DFT results

formula, symmetry, functional, E_form [eV per atom], lab value
TiLi4F7, Imm2, r2SCAN+U, -3.33, -
wülfingite (zinc dihydroxide), -, r²SCAN, -1.28, "formation enthalpy -153.5 kcal/mol (I, 298 K, stable form)"
GaCuLaSrO5, Cc, r²SCAN, -2.51, -
Rh2Y5Te2, Cmce, r2SCAN+rVV10, -1.11, -
Sc2CoNiAl, Imm2, r²SCAN, -0.47, -
PuAgSn, P63/mmc, r²SCAN, -0.40, -
WPuCsO6, Imma, r²SCAN, -2.61, -
Ir2Te3, Pbcn, r²SCAN, -0.26, -
TiMn3O6, P1, r2SCAN+U, -2.36, -
KVO2(SeO4)·3H2O, P21, r²SCAN, -1.38, -
Pt3Pd3Fe2, Pmmm, r²SCAN, -0.23, -
C10H10BCl3CuF4N2S2, P-1, r2SCAN+rVV10, -0.63, -